Computed values

Task: estimate the HSE06//r²SCAN+rVV10 result for the reaction O(surface) + H2S(g) → S(surface) + H2O(g) on initially bare rutile GeO2(110), after replacing 1.9 O per nm² by S (periodic surface cell, 1.07 nm² in area) (remark: not checked against measurements; sensitive to the slab's thickness).
Answer: integral reaction energy at this coverage, averaged from zero coverage 0.02 eV and mean energy of reaction for raising the coverage from 0.9 per nm² to this value 0.08 eV

Task: estimate the ωB97M-V//ωB97X-D3(BJ) result for the gas-phase dissociative electron attachment e⁻ + CrCp(CO)2(NO) → CrCp(CO)2⁻ + NO (remark: not checked against measurements; the double hybrid and the other functionals disagree; a ground state's spin is unsure; spin-contaminated).
Answer: thermochemical onset at 0 K 1.17 eV

Q: What does r²SCAN+rVV10//rev-vdW-DF2 give for the reaction CH3I* → CH3* + I* on Si/Ti-terminated C54-TiSi2(131) (axes a < b < c) (remark: the same calculation in rev-vdW-DF2 missed its lab check)?
A: The activation energy (E_a) relative to the adsorbed reactant state is 0.45 eV and the energy of the activated complex relative to the reactant in the gas phase is -0.69 eV.

Q: What does r²SCAN with a full core hole give for a hydroxyl's O at interstitial H (charge +1) in amorphous indium gallium zinc oxide with an atomic ratio of In:Ga:Zn = 5:1:6 (remark: such values missed their lab check; a learned potential made the glass; some sites aren't minima in HSE06; some sites include a lasting rearrangement of the glass)?
A: The 1σ spread in the O K-edge centroid shift across 30 sites is 0.22 eV, the mean O K-edge XAS centroid shift for the 11 sites bonded to 2 In and 1 Zn, relative to the same atom in the defect-free structure is 0.92 eV, the per-atom defect-induced shift of the O K-edge centroid, averaged over the 7 O sites coordinated by 3 In is 1.07 eV and the mean O K-edge XAS centroid shift for the 8 sites bonded to 1 In and 2 Zn, relative to the same atom in the defect-free structure is 0.93 eV.

Q: What does harmonic transition-state theory on rev-vdW-DF2 give for the reaction TiI4* + Al* → TiI3* + AlI* on Al-terminated γ-TiAl(110) precovered with 17.5 Al per nm² (1.37 nm² cell) (remark: this method missed its lab check on clean surfaces' barriers; an adsorbed state may be short-lived; it may split as it lands; may be too fast, as any rise to the separated fragments isn't counted)?
A: The log₁₀(k_1/s⁻¹), forward step, per site with θ = 1 for each adsorbed reactant, T = 200 °C is 10.4, the log₁₀(k_1/s⁻¹), forward step, per site with θ = 1 for each adsorbed reactant, T = 300 °C is 10.8 and the log₁₀(k_1/s⁻¹), forward step, per site with θ = 1 for each adsorbed reactant, T = 400 °C is 11.0.

Task: estimate the PBEsol on r²SCAN geometries result for vacancy-mediated migration of Re in WSi2 [I4/mmm, No. 139] (replacing tungsten, with a tungsten-site vacancy as its partner) (remark: the same calculation in r2SCAN missed its lab check; may not be converged with the cell's size; a structure wasn't relaxed in its final electronic state; an upper bound).
Answer: diffusion activation energy at constant vacancy concentration 6.82 eV

Q: What does r²SCAN on r²SCAN+rVV10 geometries give for a C atom (in C6H17N3Zr; bonded to 2 H and N) of the adsorbed product of the step O-Zr(NMe2)3* + H → O-Zr(NMe2)2(NMeCH2)* + H2 (earlier: Zr(NMe2)4 binds at O-H and loses NMe2 as HNMe2) on (101)-oriented α-cristobalite SiO2 with a single-silanol surface concentration of 4.9 × 10¹⁴ cm⁻² (0.61 nm⁻² coverage) (remark: the product may have lower forms)?
A: The ground-state Bader charge of C is 0.42 e, the Bader charge of C with the core hole (hole charge included) is -0.62 e, the ground-state local spin moment of C is 0.33 μ_B, the spin magnetic moment localised on the carbon site with the core-level vacancy present is 0.25 μ_B and the Bader electron gain ΔN of the adsorbate in response to core ionization (overestimates the transferred charge) is 0.11.

Task: estimate the r²SCAN+rVV10 result for one adsorbed platinum atom at a step with a triangular microfacet (B type) on the (111) surface of aluminum (remark: the adatom is metastable, as it's lower once it enters or rearranges the surface).
Answer: energy at the lower step edge relative to the terrace -1.191 eV

Q: What does ωB97M-V//ωB97X-D3(BJ) give for the gas-phase dissociation WO2(NEt2)2⁻ → WO2(NEt2)⁻ + NEt2 (remark: not checked against measurements)?
A: The dissociation energy at 0 K is 2.66 eV.

Task: estimate the HISS result for a V_O–NH complex near the a-Al2O3/β-Ga2O3(-201) interface (distance into β-Ga2O3 from interface 1: 1.1 Å) (remark: one site in one model; a metastable level in HSE06; the passivant doesn't stay bonded at the defect; includes a wider rearrangement of the stack; the same calculation in HSE06 missed its lab check).
Answer: ε(+2/+1) above the β-Ga2O3 valence band maximum 2.89 eV and ε(+1/0) above the β-Ga2O3 valence band maximum 1.73 eV

Task: estimate the r²SCAN on r²SCAN+rVV10 geometries result for a free-standing (101) film of 6 cation layers cut from tetragonal (P42/nmc) Hf0.5Zr0.5O2 (indexed on a 3.6 × 3.6 × 5.2 Å cell, Hf and Zr in alternate planes, bare, doped with 1 Si for Hf per 45 Å² cell, dopants in the outermost cation layer) (remark: not checked against measurements; the doped film is only metastable).
Answer: solution energy with α-cristobalite consumed and monoclinic HfO2 released 0.532 eV per Si and vacuum-level step change ΔΔE_vac (doped minus undoped, dopant side minus opposite side) 0.12 eV

Task: estimate the LAK on r²SCAN geometries result for an O atom (bonded to 2 Ga and 1 Zn; 3.67 Å from the defect) at interstitial H (charge -1; as H on metal; nearest metals Ga at 1.5 Å, Ga at 2.6 Å, Ga at 2.8 Å, Ga at 3.1 Å and Zn at 3.1 Å) in amorphous Ga-Zn-O with Ga:Zn = 2:1 (remark: such values missed their lab check; a learned potential made the glass; usually not the lowest form at this charge; includes a lasting rearrangement of the glass).
Answer: ¹⁷O C_Q 5.26 MHz

Task: estimate the HSE06 result for an In vacancy near where Al2O3 meets the cation-terminated (001) face of In0.5Ga0.5As (6.4 Å into the In0.5Ga0.5As from interface 2, the lower cation-terminated (001) face of In0.5Ga0.5As against Al2O3, at a site bonded to 4 As) (remark: one site in one model; one charge is only metastable; this method missed its lab check).
Answer: E_T,vert(-2→-3) − E_V(In0.5Ga0.5As) 0.96 eV, structural relaxation energy after vertical charging, q = -2 to q = -3 0.25 eV, E_T,vert(-3→-2) − E_V(In0.5Ga0.5As) 0.50 eV, structural relaxation energy after vertical charging, q = -3 to q = -2 0.21 eV and ΔQ (-2/-3) 4.3 amu^½ Å

Task: estimate the ωB97M-V/SMD//B3LYP-D4 result for the aqueous-phase Si-O bond-breaking reaction between the H2PO4⁻ anion and Si(OH)2F-OH (microsolvated by 3 extra waters, 1 mol/L etchant, associative route) (remark: this method missed its lab check).
Answer: Gibbs energy change ΔG for forming the prereaction complex from the separated reactants at 25 °C -1.2 kJ mol⁻¹, Gibbs energy of activation Δ‡G for TS1 measured from the isolated reactants (formation of the Si-O bond, 25 °C) 19.9 kJ mol⁻¹, Gibbs free energy change for forming the intermediate adduct from the separated reactants at 25 °C 8.2 kJ mol⁻¹, Gibbs energy of the Si–O cleavage/H-transfer transition state TS2 at 25 °C relative to the reactants at infinite separation 30.5 kJ mol⁻¹ and Gibbs free energy change from the separated reactants to the product complex at 25 °C -1.4 kJ mol⁻¹

Task: estimate the r²SCAN+rVV10 result for the reaction In(en)* + 3 F* → In vacancy + InF3(en)(g) (en = ethylenediamine) at a top In atom (originally bonded to 6 F) on InF3 surface with (01-12) orientation (periodic surface cell, 1.17 nm² in area) (remark: not checked against measurements).
Answer: energy change on desorption of the etch product 5.30 eV

Task: estimate the r2SCAN result for an O atom (bonded to 4 Zn; 2.93 Å from the defect) at an O vacancy with one H 2.8 Å away (charge -1; as H on metal; the missing O was bonded to 1 Ga and 2 Zn; the metals nearest to the vacant site are Zn at 1.5 Å, Ga at 1.6 Å, Zn at 1.9 Å, Zn at 3.2 Å and Zn at 3.5 Å) in amorphous Ga-Zn-O with Ga:Zn = 1:5 (remark: such values missed their lab check; a learned potential made the glass; metals trap two of the electrons, and in HSE06 such forms are almost never as stable as charge +1).
Answer: ¹⁷O C_Q -0.91 MHz and EFG asymmetry parameter η 0.53